| compound | symmetry | system | experiment | method | remark | result |
|---|---|---|---|---|---|---|
| trigonal ordered Ga0.75Al0.25N | P3m1, trigonal | -1.6% uniaxial strain parallel to [0001] | Ga0.75Al0.25N (alloy, amorphous): optical gap = 4.1 eV (film, from transmission cutoff near 300 nm, UV-visible transmission) | r2SCAN meta-GGA | - | calculated band gap 2.85 eV |
| tetragonal MnIrCoAl intermetallic | P4222, tetragonal | - | - | SevenNet-0 (machine-learned potential) | - | enthalpy of formation -0.45 eV/atom |
| tetragonal Cu3VSe2Te2 | I-4m2, tetragonal | - | - | DFT-LDA | doubtful: it includes the strain energy of another functional's geometry | enthalpy of formation -0.15 eV/atom |
| tetragonal Ti3VRu4 intermetallic | P4/mmm, tetragonal | in the Ti3VFe4 lattice | - | EV93 | - | DOS within ~0.2 eV of E_F 0.468 states/eV per atom |
| orthorhombic ZrTaHf6 intermetallic | Amm2, orthorhombic | - | - | DFT (PBEsol) | - | θ_D from elastic constants 197.4 K |
| rhombohedral Rb3K2HgSb2 (rubidium potassium mercury antimonide) | R-3m, rhombohedral | - | - | PET-OMAD-S (machine-learned potential) | - | average volume per atom 39.8 Å3/atom |
| cubic KTaO3 (potassium tantalate) | Pm-3m, cubic | initially P4mm | band gap = 3.6 eV (perovskite) | r2SCAN meta-GGA | - | calculated band gap 2.58 eV |
| monoclinic ordered Mg0.125Cd0.125Hg0.5Zn0.25Te | Cm, monoclinic | - | - | SG4 | doubtful: it includes the strain energy of another functional's geometry | enthalpy of formation -0.25 eV/atom |